Simulation summary

A Zn atom (bonded to 4 O; 3.58 Å from the defect) at an O vacancy (charge +2; the missing O was bonded to 2 In and 2 Zn; nearest metals In at 2.4 Å, Zn at 2.4 Å, In at 2.4 Å, Zn at 2.5 Å and Zn at 3.2 Å) in amorphous InGaZnO4 (cooled at 270 K/ps) was studied in LAK on r2SCAN geometries (remark: such values missed their lab check; a learned potential made the glass; the sign means little, as η is near 1), where its ⁶⁷Zn quadrupolar coupling constant C_Q equals -23.2 MHz.
A Zn atom (neighbours O at 1.86, 1.93 and 1.95 Å; nearest metal Ga at 2.91 Å; 3.51 Å from the defect) at interstitial H (charge +1; as a hydroxyl; nearest metals Ga at 2.4 Å, Ga at 2.5 Å, Ga at 2.5 Å, Ga at 2.7 Å and In at 3.2 Å) in amorphous In-Ga-Zn oxide (In:Ga:Zn = 1:3:2) was studied in LAK on r2SCAN geometries (remark: such values missed their lab check; a learned potential made the glass), where its ⁶⁷Zn quadrupolar coupling constant C_Q equals 50.9 MHz and its EFG asymmetry parameter η equals 0.38.
A Zn atom (bonded to 4 O at 1.95 to 2.08 Å) in amorphous In-Zn oxide (In:Zn = 1:3) (defect-free, quenched sample 2) was studied in HSE06 on r2SCAN geometries (remark: such values missed their lab check; a learned potential made the glass), where its ⁶⁷Zn quadrupolar coupling constant C_Q equals 16.0 MHz.
Within LAK on r2SCAN geometries, a Zn atom (bonded to 4 O; 3.30 Å from the defect) at interstitial H (charge -1; as H on metal; nearest metals Ga at 1.6 Å, Ga at 2.2 Å, Ga at 3.0 Å, Zn at 3.1 Å and Zn at 3.3 Å) in a-GaZnO (Ga:Zn = 1:1) (remark: such values missed their lab check; a learned potential made the glass; usually not the lowest form at this charge; the sign means little, as η is near 1) is found to have a ⁶⁷Zn quadrupolar coupling constant C_Q of 19.5 MHz.
Within r2SCAN meta-GGA, a Zn atom (bonded to 4 O; 2.15 Å from the defect) at an O vacancy (charge +2; the missing O was bonded to 2 Ga and 2 Zn; nearest metals Zn at 1.6 Å, Zn at 2.1 Å, Ga at 2.4 Å, Ga at 2.9 Å and Zn at 3.1 Å) in a-GaZnO (Ga:Zn = 1:2) (remark: such values missed their lab check; a learned potential made the glass; includes a lasting rearrangement of the glass) is found to have a ⁶⁷Zn quadrupolar coupling constant C_Q of 38.7 MHz and an EFG asymmetry parameter η of 0.31.
Within HSE06 on r2SCAN geometries, a Zn atom (bonded to 4 O; 2.56 Å from the defect) at interstitial H (charge -1; as a hydroxyl; nearest metals Zn at 2.5 Å, Zn at 2.6 Å, In at 2.6 Å, In at 2.8 Å and Ga at 2.8 Å) in amorphous In-Ga-Zn oxide (In:Ga:Zn = 2:1:1) (remark: such values missed their lab check; a learned potential made the glass; metals trap two of the electrons, and in HSE06 such forms are almost never as stable as charge +1; includes a lasting rearrangement of the glass; the sign means little, as η is near 1) is found to have a ⁶⁷Zn quadrupolar coupling constant C_Q of -10.0 MHz.
A Zn atom (bonded to 4 O at 1.94 to 2.03 Å) in amorphous In-Ga-Zn oxide (In:Ga:Zn = 1:1:2) (defect-free, quenched sample 2) was studied in r2SCAN meta-GGA (remark: such values missed their lab check; a learned potential made the glass), where its ⁶⁷Zn quadrupolar coupling constant C_Q equals 22.8 MHz and its EFG asymmetry parameter η equals 0.48.
A Zn atom (bonded to 4 O; 3.89 Å from the defect) at an O vacancy holding two H (charge +2; as one H on metal and a hydroxyl; the missing O was bonded to 3 In; nearest metals In at 2.1 Å, In at 2.2 Å, In at 2.9 Å, Zn at 3.5 Å and In at 3.6 Å) in a-InZnO (In:Zn = 1:5) was studied in r2SCAN meta-GGA (remark: such values missed their lab check; a learned potential made the glass), where its ⁶⁷Zn quadrupolar coupling constant C_Q equals 22.7 MHz and its EFG asymmetry parameter η equals 0.72.
A Zn atom (bonded to 4 O; 3.75 Å from the defect) at interstitial H (charge +1; as a hydroxyl; nearest metals Zn at 2.3 Å, Ga at 2.5 Å, In at 2.7 Å, Zn at 2.8 Å and Ga at 3.0 Å) in amorphous In-Ga-Zn oxide (In:Ga:Zn = 1:2:1) was studied in HSE06 on r2SCAN geometries (remark: such values missed their lab check; a learned potential made the glass; includes a lasting rearrangement of the glass), where its ⁶⁷Zn quadrupolar coupling constant C_Q equals 18.9 MHz.
A Zn atom (bonded to 5 O; to 4 O without the defect; 3.63 Å from the defect) at an O vacancy (charge +2; the missing O was bonded to 1 Ga and 3 Zn; nearest metals Zn at 2.0 Å, Zn at 2.5 Å, Zn at 2.7 Å, Ga at 2.8 Å and Ga at 3.1 Å) in amorphous InGaZnO_x (In/Ga/Zn molar ratio 1/3/6) was studied in r2SCAN meta-GGA (remark: such values missed their lab check; a learned potential made the glass; includes a lasting rearrangement of the glass), where its ⁶⁷Zn quadrupolar coupling constant C_Q equals 23.0 MHz and its EFG asymmetry parameter η equals 0.46.
Within HSE06 on r2SCAN geometries, a Zn atom (bonded to 3 O and 1 H; to 4 O without the defect; 2.02 Å from the defect) at an O vacancy holding one H (charge +1; as H on metal; the missing O was bonded to 4 Zn; nearest metals Zn at 2.0 Å, Zn at 2.0 Å, Zn at 2.0 Å, Zn at 3.0 Å and Zn at 3.4 Å) in amorphous InGaZnO_x (In/Ga/Zn molar ratio 1/1/4) (remark: such values missed their lab check; a learned potential made the glass) is found to have a ⁶⁷Zn quadrupolar coupling constant C_Q of 38.3 MHz.
Within r2SCAN meta-GGA, a Zn atom (bonded to 4 O; 2.91 Å from the defect) at an O vacancy holding one H (charge -1; as H on metal; the missing O was bonded to 1 In, 1 Ga and 2 Zn; nearest metals Zn at 2.0 Å, In at 2.1 Å, Zn at 2.3 Å, Ga at 2.4 Å and Zn at 2.9 Å) in amorphous InGaZnO_x (In/Ga/Zn molar ratio 5/1/6) (remark: such values missed their lab check; a learned potential made the glass; it may ionize in a larger cell; metals trap two of the electrons, and in HSE06 such forms are almost never as stable as charge +1; the sign means little, as η is near 1) is found to have a ⁶⁷Zn quadrupolar coupling constant C_Q of 21.2 MHz and an EFG asymmetry parameter η of 0.91.
Within HSE06 on r2SCAN geometries, a Zn atom (bonded to 5 O at 2.01 to 2.18 Å) in amorphous InGaZnO_x (In/Ga/Zn molar ratio 10/1/1) (defect-free, quenched sample 2) (remark: such values missed their lab check; a learned potential made the glass) is found to have a ⁶⁷Zn quadrupolar coupling constant C_Q of 25.8 MHz.
Within r2SCAN meta-GGA, a Zn atom (bonded to 4 O at 1.89 to 2.09 Å) in amorphous InGaZnO_x (In/Ga/Zn molar ratio 4/2/3) (defect-free, quenched sample 1) (remark: such values missed their lab check; a learned potential made the glass) is found to have a ⁶⁷Zn quadrupolar coupling constant C_Q of -25.2 MHz and an EFG asymmetry parameter η of 0.76.
A Zn atom (bonded to 4 O; 2.80 Å from the defect) at an O vacancy holding one H (charge +1; as H on metal; the missing O was bonded to 3 In and 1 Ga; nearest metals In at 2.2 Å, In at 2.3 Å, Zn at 2.8 Å, In at 2.8 Å and Ga at 3.3 Å) in amorphous InGaZnO_x (In/Ga/Zn molar ratio 4/1/1) was studied in r2SCAN meta-GGA (remark: such values missed their lab check; a learned potential made the glass), where its ⁶⁷Zn quadrupolar coupling constant C_Q equals 40.6 MHz and its EFG asymmetry parameter η equals 0.16.
Within LAK on r2SCAN geometries, a Zn atom (bonded to 4 O; 3.71 Å from the defect) at interstitial H (charge +1; as a hydroxyl; nearest metals Ga at 2.4 Å, Zn at 2.5 Å, Ga at 2.7 Å, Ga at 2.8 Å and Zn at 2.8 Å) in a-GaZnO (Ga:Zn = 2:1) (remark: such values missed their lab check; a learned potential made the glass) is found to have a ⁶⁷Zn quadrupolar coupling constant C_Q of -29.0 MHz.
Within HSE06 on r2SCAN geometries, a Zn atom (bonded to 4 O; to 5 O without the defect; 2.28 Å from the defect) at interstitial H (charge +1; as a hydroxyl; nearest metals Zn at 2.3 Å, Zn at 2.5 Å, In at 2.6 Å, Zn at 2.9 Å and In at 2.9 Å) in amorphous In-Zn oxide (In:Zn = 1:1) (remark: such values missed their lab check; a learned potential made the glass) is found to have a ⁶⁷Zn quadrupolar coupling constant C_Q of -15.9 MHz.
Within HSE06 on r2SCAN geometries, a Zn atom (bonded to 4 O; 3.87 Å from the defect) at an O vacancy holding two H (charge +2; as one H on metal and a hydroxyl; the missing O was bonded to 2 In and 2 Zn; nearest metals Zn at 1.9 Å, In at 2.0 Å, In at 2.3 Å, Zn at 3.0 Å and Zn at 3.5 Å) in amorphous In-Zn oxide (In:Zn = 1:2) (remark: such values missed their lab check; a learned potential made the glass) is found to have a ⁶⁷Zn quadrupolar coupling constant C_Q of -7.1 MHz.
Within r2SCAN with semicore states, a Zn atom (bonded to 4 O at 1.94 to 2.02 Å) in a-GaZnO (Ga:Zn = 1:5) (defect-free, quenched sample 1) (remark: such values missed their lab check; a learned potential made the glass) is found to have a ⁶⁷Zn quadrupolar coupling constant C_Q of -13.5 MHz.
A Zn atom (bonded to 3 O; 3.65 Å from the defect) at interstitial H (charge +1; as a hydroxyl; nearest metals In at 2.6 Å, Zn at 2.7 Å, In at 2.7 Å, In at 2.7 Å and In at 2.8 Å) in amorphous InGaZnO_x (In/Ga/Zn molar ratio 2/1/2) was studied in HSE06 on r2SCAN geometries (remark: such values missed their lab check; a learned potential made the glass), where its ⁶⁷Zn quadrupolar coupling constant C_Q equals 55.7 MHz.